First-principles data

Task: estimate the vdW-DF3-opt1 result for Be$_{2}$SSe in I-42d.
Answer: orientationally averaged effective hole mass (harmonic average) 0.566 m0

Task: estimate the SevenNet-l3i5 (machine-learned potential) result for Zn$_{2}$Sc$_{2}$Zr in I4/mmm.
Answer: formation energy from the elements -0.17 eV atom⁻¹

Q: What does PET-OMat-S (machine-learned potential) give for Ir$_{2}$Cu$_{2}$Pd in R-3m?
A: The Hill shear modulus is 95.55 GPa, the VRH-averaged elastic modulus E is 249.2 GPa, the C11 is 389.3 GPa, the C12 is 144.5 GPa, the C13 is 126.1 GPa and the C33 is 339.3 GPa.

Task: estimate the DFT-PBEsol result for VSe$_{2}$ in Pnma (using the HfSe$_{2}$ cell parameters) (remark: without LO-TO splitting).
Answer: highest phonon wavenumber at q = 0 (without LO–TO splitting) 232 cm^-1

Q: What does SevenNet-0 (machine-learned potential) give for InGa3Sb2As2 in Pmm2?
A: The longitudinal wave velocity of the polycrystalline aggregate is 3.611 km/s, the polycrystalline transverse sound velocity is 1.843 km/s and the θ$_{D}$^el is 201.8 K.

Task: estimate the PET-OMAD-S (machine-learned potential) result for HfNb2Mo5 in I4/mmm.
Answer: lowest zone-center optical phonon frequency (negative if imaginary) 139.9 cm^-1

Task: estimate the DFT (LDA) result for Ag$_{4}$S$_{3}$ in I4$_{1}$/amd (remark: doubtful: it includes the strain energy of another functional's geometry).
Answer: formation energy from the elements 0.06 eV atom⁻¹

Task: estimate the DFT-HSE06 result for PtRhAl$_{2}$ in I-4m2 (using the PtNiAl$_{2}$ cell parameters).
Answer: density of states within about 0.2 eV of the Fermi energy 0.342 states/eV per atom and mean Fermi velocity ⟨v$_{F}$⟩ 7.067 10⁵ m/s

Q: What does DD-RSH-CAM give for MgPSe$_{3}$ in R-3?
A: The computed band-gap energy is 3.49 eV.

Task: estimate the DFT-r2SCAN result for FrTl$_{2}$TaO$_{4}$ in I-42m.
Answer: formation energy from the elements -1.94 eV atom⁻¹

Task: estimate the PET-MAD-S 1.6 (machine-learned potential) result for Si$_{2}$CN$_{4}$ in Aea2 ([100] axis strained uniaxially by -1.2%).
Answer: E$_{strain}$ 0.775 meV/atom and uniaxial stress (+ tensile, − compressive) -1.631 GPa

Q: What does DFT-r2SCAN give for Zr$_{3}$Ti$_{3}$C$_{4}$ in C2 (using the Zr$_{3}$Mo$_{3}$C$_{4}$ cell parameters)?
A: The electron-phonon coupling strength λ is 0.510 and the mean free path of electrons at 300 K is 2.704 nm.

Q: What does MS-PBEl give for Li$_{2}$CaOS in P4/mmm?
A: The CBM effective mass is 0.48 m0.

Task: estimate the PBEsol+D3(BJ) result for InGa$_{2}$Al$_{3}$As$_{4}$Sb$_{2}$ in Cm (remark: doubtful: the gap is so narrow that the bands may be crossed or inverted).
Answer: computed band-gap energy 0.08 eV

Q: What does DFT-r2SCAN give for MnCo2Sn in Fm-3m?
A: The lattice parameter a is 5.952 Å, the ρ$_{calc}$ is 9.185 g/cm³, the mean nearest-neighbour distance is 2.577 Å, the d$_{min}$(Co–first shell) is 2.577 Å and the longest Co bond length in the first coordination shell is 2.577 Å.
Measurements on it find a = 5.989 Å (L2_1 (Heusler)).

Q: What does DFT-PBEsol give for BaAuGa2Al in I-4m2?
A: The formation energy from the elements is -0.50 eV atom⁻¹.

Q: What does GAM give for BaCaNi in P2$_{1}$/m (+2% strain along [100], no Poisson relaxation)?
A: The computed band-gap energy is 0.00 eV.

Q: What does mBEEF give for B1 SrO ([001] axis strained uniaxially by +1.5%)?
A: The E$_{strain}$ is 1.293 meV/atom and the uniaxial stress (+ tensile, − compressive) is 1.966 GPa.

Q: What does DFT-r2SCAN give for Ti$_{2}$Ru$_{2}$NiCuAl$_{2}$ in P-4m2?
A: The electron-phonon resistivity at 300 K is 22.1 μΩ·cm.

Task: estimate the DFT-r2SCAN result for CsCo$_{2}$P$_{2}$ in I4/mmm ([001] axis strained uniaxially by +0.8%).
Answer: computed band-gap energy 0.00 eV

Task: estimate the MS-B86bl result for NbMoN in P4/nmm.
Answer: formation energy from the elements -0.71 eV atom⁻¹

Q: What does rMS-RPBEl give for HfZn$_{2}$Ga in F222?
A: The computed band-gap energy is 0.00 eV.

Task: estimate the DFT-r2SCAN result for In$_{5}$P$_{2}$AsSb$_{2}$ in R3m.
Answer: formation energy from the elements -0.28 eV atom⁻¹

Task: estimate the r2SCAN+rVV10 result for wolframite-type GaNbO$_{4}$ (remark: doubtful).
Answer: orientationally averaged effective hole mass (harmonic average) 2.099 m0

Q: What does DFT-r2SCAN give for K$_{2}$Pt$_{3}$Se$_{4}$ in Fmmm?
A: The computed E$_{g}$^dir is 1.268 eV.

Task: estimate the DFT-r2SCAN result for ZrTiMo in P3m1.
Answer: ρ$_{calc}$ 7.194 g/cm³, mean nearest-neighbour distance 2.766 Å, lattice parameter a 4.574 Å, c-axis length 2.994 Å and mean bond length between the Ti site and its 14 nearest neighbours 3.061 Å

Task: estimate the DFT-r2SCAN result for TiMo$_{2}$ in Cmcm.
Answer: density of states within about 0.2 eV of the Fermi energy 0.824 states/eV per atom

Task: estimate the DFT-r2SCAN result for Ag$_{3}$Al in I4/mmm.
Answer: formation energy from the elements -0.03 eV atom⁻¹

Task: estimate the GFN1-xTB (tight binding) result for InAlP2 in R3m (+3% biaxial strain in the (11-20) plane, other dimensions held).
Answer: E$_{strain}$ 20.20 meV/atom and ⟨σ$_{∥}$⟩ (tension positive) 4.235 GPa

Q: What does DFT-PBEsol give for Sc$_{2}$InSe in R3m?
A: The electron-phonon resistivity at 300 K is 48.9 μΩ·cm.

Task: estimate the DFT-r2SCAN result for L12 TiPd$_{3}$ in Pm-3m (-1% isotropic strain within the (001) plane).
Answer: density of states within about 0.2 eV of the Fermi energy 0.492 states/eV per atom, mean Fermi velocity ⟨v$_{F}$⟩ 2.307 10⁵ m/s, E$_{strain}$ 2.523 meV/atom and ⟨σ$_{∥}$⟩ (tension positive) -2.888 GPa

Task: estimate the DFT-PBEsol result for La$_{5}$Ga in Cmmm (remark: doubtful: it relaxed to a cell whose proportions differ from the given one's by over 8%; without LO-TO splitting).
Answer: highest phonon wavenumber at q = 0 (without LO–TO splitting) 109 cm^-1